Computed values

Q: What does RPBE-D3//r²SCAN+rVV10 give for 3-hexyne adsorbed on hydroxylated monoclinic HfO2(-111), with 2.3 terminal OH and 2.3 bridging OH per nm² (coverage 0.76 per nm², intact) (remark: not checked against measurements)?
A: The adsorption energy (negative if bound) is -0.86 eV.

Task: estimate the rev-vdW-DF2//r²SCAN+rVV10 result for HfF4 on mixed F/NH-terminated β-Si3N4(0001), 6.0 F and 6.0 NH per nm² (molecularly adsorbed at 0.67 per nm²) (remark: not checked against measurements).
Answer: adsorption energy (negative if bound) -0.56 eV

Q: What does r²SCAN+rVV10 give for H2O adsorbed on fluorinated anatase TiO2(101), with 5.2 terminal F and 5.2 bridging F per nm² (coverage 0.86 per nm², intact) (remark: not checked against measurements)?
A: The adsorption energy (negative if bound) is -0.39 eV.

Task: estimate the RPBE-D3//r²SCAN+rVV10 result for atomic Cl on the H-terminated Si(111) surface, with every outermost Si atom capped by one H (θ = 0.87 nm⁻²) (remark: not checked against measurements; a bond of the surface opens).
Answer: adsorption energy (negative if bound) -1.51 eV and adsorption energy (against half a free Cl2 molecule) -0.22 eV

Task: estimate the RPBE//rev-vdW-DF2 result for the CH3OH adsorbate on the Si termination of hexagonal MoSi2(10-11) (remark: the same calculation in rev-vdW-DF2 missed its lab check).
Answer: adsorption energy (negative if bound) -0.04 eV and formation energy (against CH4(g), H2O(g) and H2(g)) 1.25 eV

Task: estimate the RPA@PBEsol//r²SCAN+rVV10 result for SiCl4 adsorbed on α-cristobalite SiO2(101) with 4.9 OCH3 per nm² (coverage 0.61 per nm², intact) (remark: not checked against measurements; distant slab atoms move, so it may depend on the cell's size; at best metastable, as a reacted form is lower in r2SCAN+rVV10).
Answer: adsorption energy (negative if bound) -0.21 eV

Task: estimate the HSE06-D3//r²SCAN+rVV10 result for NF3 on hydroxylated α-Al2O3(0001) with 15.3 bridging OH per nm² (molecularly adsorbed at 0.73 per nm²) (remark: not checked against measurements).
Answer: adsorption energy (negative if bound) -0.18 eV

Task: estimate the r²SCAN+rVV10 result for Mo(NMe2)4 adsorbed on Co(0001), with a full layer of H in fcc hollows (molecularly adsorbed at 1.19 per nm²) (remark: not checked against measurements).
Answer: adsorption energy (negative if bound) -1.27 eV

Task: estimate the RPBE//rev-vdW-DF2 result for C2H6 adsorbed on CoSi(100) exposing both Co and Si atoms (remark: the same calculation in rev-vdW-DF2 missed its lab check).
Answer: adsorption energy (negative if bound) 0.14 eV and formation energy (against CH4(g) and H2(g)) 0.96 eV

Q: What does vdW-DF2 give for atomic H adsorbed on Ru(0001), with a quarter layer of O in hcp hollows (2×2) (coverage 0.99 per nm²) (remark: not checked against measurements)?
A: The adsorption energy (negative if bound) is -2.50 eV and the adsorption energy (against half a free H2 molecule) is -0.05 eV.

Q: What does r²SCAN+rVV10 give for ZnEt2 adsorbed on hydroxylated bixbyite In2O3(111), with 3.4 bridging OH per nm² (molecularly adsorbed at 0.56 per nm²) (remark: not checked against measurements; at best metastable, as a reacted form is lower in r2SCAN+rVV10; a bond of the surface opens)?
A: The adsorption energy (negative if bound) is -1.21 eV.

Q: What does RPBE//rev-vdW-DF2 give for SiHCl3/RuSi(110) (CsCl-type, Ru/Si-terminated) (remark: the same calculation in rev-vdW-DF2 missed its lab check; some starts fell apart, so it may be short-lived)?
A: The adsorption energy (negative if bound) is 0.53 eV and the formation energy (against HCl(g), SiH4(g) and H2(g)) is -1.61 eV.

Q: What does RPBE//rev-vdW-DF2 give for SiCl3N(CH3)2 adsorbed at the (011) face of IrSi with Si termination (axis convention b < a < c) (remark: the same calculation in rev-vdW-DF2 missed its lab check)?
A: The adsorption energy (negative if bound) is 0.32 eV and the formation energy (against CH4(g), NH3(g), SiH4(g), HCl(g) and H2(g)) is 0.13 eV.

Q: What does RPBE//rev-vdW-DF2 give for zinc adatom on zinc-precovered iridium (111) (15.5 × 10¹⁴ preadsorbed atoms/cm²) (slab area 1.03 × 10⁻¹⁴ cm² per cell) (remark: the same calculation in rev-vdW-DF2 missed its lab check on clean surfaces)?
A: The adsorption energy (negative if bound) is -0.01 eV and the change in adsorption energy from the clean surface (positive if weaker) is 1.25 eV.

Q: What does optB88-vdW//rev-vdW-DF2 give for Al(CH3CH(CH2)CH3)3 adsorbed on Al-terminated θ-CuAl2(001) precovered with 1.1 acac per nm² (1.83 nm² cell, acac: acetylacetonate) (remark: the same calculation in rev-vdW-DF2 missed its lab check on clean surfaces; the surface itself rearranges)?
A: The adsorption energy (negative if bound) is -1.92 eV.

Q: What does rev-vdW-DF2 give for AlCl2I adsorbed on Al3Sc(111) exposing both Al and Sc atoms (remark: this method missed its lab check; some starts fell apart, so it may be short-lived)?
A: The adsorption energy (negative if bound) is -2.18 eV and the formation energy (against Al(s), HCl(g), HI(g) and H2(g)) is -5.08 eV.

Q: What does r²SCAN+rVV10 give for Si2Cl6 adsorbed on bare Ta(110) (coverage 0.81 per nm², intact) (remark: this method missed its lab check; at best metastable, as a reacted form is lower in r2SCAN+rVV10)?
A: The adsorption energy (negative if bound) is -0.61 eV.

Task: estimate the rev-vdW-DF2//r²SCAN+rVV10 result for bare NiO(100) with adsorbed AlMe2Cl (molecularly adsorbed at 0.73 per nm²) (remark: not checked against measurements; no Hubbard U; counts from the monomer, though the vapour can be largely dimers).
Answer: adsorption energy (negative if bound) -2.21 eV

Task: estimate the RPBE-D3//r²SCAN+rVV10 result for atomic O adsorbed on a free monolayer of MoS2, with one top S in 16 missing (θ = 0.72 nm⁻²) (remark: not checked against measurements).
Answer: adsorption energy (negative if bound) -6.72 eV and adsorption energy (against half a free O2 molecule) -3.82 eV

Task: estimate the r²SCAN+rVV10 result for tBuNH2 adsorbed on bare Rh(111) (molecularly adsorbed at 1.01 per nm²) (remark: this method missed its lab check).
Answer: adsorption energy (negative if bound) -1.66 eV

Task: estimate the HSE06-D3//r²SCAN+rVV10 result for MeSO3H adsorbed on bare α-MoO3(010) (molecularly adsorbed at 0.77 per nm²) (remark: not checked against measurements).
Answer: adsorption energy (negative if bound) -0.56 eV

Q: What does vdW-DF2 give for HfCp2Cl2 adsorbed on Mo(110), with half a layer of O in threefold hollows (2×1) (molecularly adsorbed at 0.89 per nm²) (remark: not checked against measurements)?
A: The adsorption energy (negative if bound) is -1.12 eV.

Task: estimate the RPBE-D3//r²SCAN+rVV10 result for RuCp2 adsorbed on hydroxylated rutile SnO2(110), with 4.7 terminal OH and 4.7 bridging OH per nm² (molecularly adsorbed at 0.78 per nm²) (remark: not checked against measurements; the gap nearly closes, so it's sensitive to the cell and method; depends on the slab's thickness).
Answer: adsorption energy (negative if bound) -0.66 eV

Task: estimate the HSE06-D3//r²SCAN+rVV10 result for W(NtBu)2(NMe2)2 adsorbed on a free monolayer of h-BN (molecularly adsorbed at 0.74 per nm²) (remark: not checked against measurements).
Answer: adsorption energy (negative if bound) -0.88 eV

Task: estimate the rev-vdW-DF2 result for BH2Cl/Ni(111) (remark: this method missed its lab check).
Answer: adsorption energy (negative if bound) -1.90 eV and formation energy (against BH3(g), HCl(g) and H2(g)) -2.85 eV

Task: estimate the rev-vdW-DF2 result for atomic H adsorbed on TiN(111), with a full layer of O in the places of the next N, and H on one O in three (coverage 1.08 per nm²) (remark: not checked against measurements; an idealized termination; at best metastable, as a reacted form is lower in r2SCAN+rVV10).
Answer: adsorption energy (negative if bound) -1.94 eV and adsorption energy (against half a free H2 molecule) 0.49 eV

Task: estimate the optB88-vdW//rev-vdW-DF2 result for SiH3Cl adsorbed on Si-terminated NiSi2(111) precovered with 2.6 dmap per nm² (1.54 nm² cell, dmap: 1-dimethylamino-2-propoxide) (remark: the same calculation in rev-vdW-DF2 missed its lab check on clean surfaces; an adsorbed state may be short-lived).
Answer: adsorption energy (negative if bound) -0.65 eV

Q: What does r²SCAN+rVV10//rev-vdW-DF2 give for CH3CH(CH3)NH2 adsorbed on Al/Ni-terminated NiAl(110) (remark: the same calculation in rev-vdW-DF2 missed its lab check)?
A: The adsorption energy (negative if bound) is -1.26 eV and the formation energy (against CH4(g), NH3(g) and H2(g)) is 1.09 eV.

Q: What does r²SCAN+rVV10 give for clean AlN(10-10) with adsorbed PH3 (molecularly adsorbed at 1.08 per nm²) (remark: not checked against measurements)?
A: The adsorption energy (negative if bound) is -1.13 eV.

Task: estimate the RPBE//rev-vdW-DF2 result for CH3CHO adsorbed on Si-terminated CoSi2(111) (remark: the same calculation in rev-vdW-DF2 missed its lab check).
Answer: adsorption energy (negative if bound) -0.19 eV and formation energy (against CH4(g), H2O(g) and H2(g)) 2.52 eV

Q: What does RPA@PBEsol//r²SCAN+rVV10 give for HfCl4 adsorbed on OH-terminated 4H-SiC(0001), with one OH on each top Si atom (molecularly adsorbed at 1.02 per nm²) (remark: not checked against measurements; an idealized termination)?
A: The adsorption energy (negative if bound) is -0.30 eV.

Task: estimate the RPBE-D3//r²SCAN+rVV10 result for AlEt3 adsorbed on hydroxylated wurtzite ZnO(10-10), with 3.0 terminal OH, 3.0 bridging OH and 3.0 H2O per nm² (molecularly adsorbed at 0.75 per nm²) (remark: not checked against measurements; counts from the monomer, though the vapour can be largely dimers; a bond of the surface opens).
Answer: adsorption energy (negative if bound) -1.67 eV